Computed values

With r2SCAN+rVV10//rev-vdW-DF2, we obtain for SiCl₃N(C(CH₃)(NCH(CH₃)₂))(CH(CH₃)₂)* → iPr-amd* + SiCl₃* on the Ni/Si-terminated NiSi(111) surface (iPr-amd: N,N'-diisopropylacetamidinate) (remark: not checked against measurements; a lower, chelated state may have been missed) an energy of reaction with all species adsorbed separately of -1.79 eV.

Calculations on BN* + * → B* + N* on Mo(321), with * a surface site with rev-vdW-DF2 (remark: not checked against measurements) yield an energy of reaction with all species adsorbed separately of 0.65 eV.

Calculations on the reaction C(CH3)3* → H* + CH2C(CH3)2(g) (β-hydride elimination; the group's β H atom goes to a surface Ge atom that is two bonds from its site) at the two atoms of one dimer (Ge-C(CH3)3 and Ge-H) on Ge(001) 2×1 surface without co-adsorbates (2.56 nm² supercell) with rev-vdW-DF2//r2SCAN+rVV10 (remark: not checked against measurements) yield a reaction energy including product desorption of 1.67 eV, a pre-desorption reaction energy (to adsorbed products) of 0.83 eV and an E_des of the gaseous product of 0.84 eV.

With rev-vdW-DF2//r2SCAN+rVV10, we obtain for the reaction O-H* + HfI4 → O-HfI3* + HI at a full inhibitor layer of butylphosphonic acid (bound by BuPO3H2 + OH* → PC4H10O3* + H2O; 3.4 per nm²), less one molecule per cell, on amorphous SiO2 with 4.1 OH per nm² (1.45 nm² cell) (remark: not checked against measurements; one patch of a glass that a learned potential made; the slab has a lower form) a reaction energy with the products still adsorbed, referenced to the separated reactants of -0.36 eV.

Calculations on the reaction Ru(acac)3* + H* → Ru(acac)2* + Hacac* on Ru(10-11) (Hacac: acetylacetone (enol), acac: acetylacetonate) with rev-vdW-DF2 (remark: this method puts whole depositions too far uphill; close to its periodic image, so may depend on the cell's size) yield an energy of reaction with all species adsorbed separately of 0.02 eV.

Calculations on AlH(CH₃)Br_ad → Al(CH₃)Br_ad + H_ad on Al-terminated γ-TiAl (110) with rev-vdW-DF2 (remark: this method puts whole depositions too far uphill) yield an energy of reaction with all species adsorbed separately of -0.51 eV.

Calculations on the reaction O-H* + Ru(tmm)(CO)3 → O-Ru(CO)3(tmm·H)* (Ru(tmm)(CO)3 = tricarbonyl(trimethylenemethane)ruthenium) at a full inhibitor layer of (dimethylamino)trimethylsilane (bound by SiMe3(NMe2) + H* → SiC3H9* + C2H7N; 2.0 per nm²) on β-phase Si₃N₄(0001) covered by 6.0 OH and 6.0 NH per nm² (surface cell area 1.50 nm²) with rev-vdW-DF2//r2SCAN+rVV10 (remark: not checked against measurements; the slab has a lower form) yield a reaction energy with the products still adsorbed, referenced to the separated reactants of 1.97 eV.

With rev-vdW-DF2//r2SCAN+rVV10, we obtain for the reaction [C4H7O]* + Mo(NtBu)2(NMe2)2 → NMe2* + [C4H7O]Mo(NtBu)2(NMe2)* (Mo(NtBu)2(NMe2)2 = bis(tert-butylimido)bis(dimethylamido)molybdenum) at a full inhibitor layer of butanal (bound by butanal → C4H7O* + ½ H2; 4.0 per nm²), less one molecule per cell, on clean (110) surface of tungsten (surface cell area 1.48 nm²) (remark: not checked against measurements) a reaction energy with the products still adsorbed, referenced to the separated reactants of -0.09 eV.

With RPBE//rev-vdW-DF2, we obtain for the decomposition of adsorbed Al(Me-amd)Cl₂ into adsorbed Al(Me-amd)Cl and one chlorine adatom on the Al/Rh-terminated (110) surface of RhAl (Me-amd: N,N'-dimethylacetamidinate) (remark: this method puts whole depositions too far uphill) an energy of reaction with all species adsorbed separately of -0.39 eV.

With r2SCAN+rVV10//rev-vdW-DF2, we obtain for scission of CH₂* into CH* and H* on the (011) face of PtSi terminated by Si (axes b < a < c) (remark: not checked against measurements; the surface itself rearranges) an energy of reaction with all species adsorbed separately of 0.35 eV.

With rev-vdW-DF2, we obtain for CH₃C(CH)OH* → CH₃C(CH)O* + H* on the Si-terminated CoSi₂(111) surface (remark: not checked against measurements) an energy of reaction with all species adsorbed separately of -0.81 eV.

Calculations on WOCl₄* + SiI₃* → WOCl₃* + SiClI₃* on tetragonal WSi₂(112) (Si termination) with RPBE//rev-vdW-DF2 (remark: this method puts whole depositions too far uphill; the surface itself rearranges; an adsorbate has partly split) yield an energy of reaction with all species adsorbed separately of 0.37 eV.